Computed values

PbMnPtO6 (space group P-31c); DFT (r2SCAN); energy separation to the next valence band of the same spin: 0.00 eV
Co3O2F4 (space group P21/c); r²SCAN+U; energy separation to the next valence band of the same spin: 0.05 eV
Rb5CoO2Se (space group P4/mmm); r²SCAN+rVV10; energy separation to the next valence band of the same spin: 0.02 eV
Cu3PuSe3 (space group R-3); DFT (r2SCAN); energy separation to the next valence band of the same spin: 0.32 eV
Rb2Sc2NpS6 (space group C2/m); r²SCAN+rVV10; energy separation to the next valence band of the same spin: 0.03 eV
CaFe2Si4O12 (space group C2); r²SCAN+U; energy separation to the next valence band of the same spin: 0.01 eV
manganese(III) arsenate (space group Pnma); r²SCAN+U; energy separation to the next valence band of the same spin: 0.00 eV
WO(AsO4) (space group C2/c); r²SCAN+U; energy separation to the next valence band of the same spin: 2.00 eV
AgZr2TeO8 (space group C2/m); DFT (r2SCAN); energy separation to the next valence band of the same spin: 0.08 eV
HfVO4 (space group P2/c); r²SCAN+U; energy separation to the next valence band of the same spin: 0.31 eV
K2Au2NpSe4 (space group C2/m); r²SCAN+rVV10; energy separation to the next valence band of the same spin: 0.57 eV
RbFePaO5 (space group C2/c); r²SCAN+U; energy separation to the next valence band of the same spin: 0.07 eV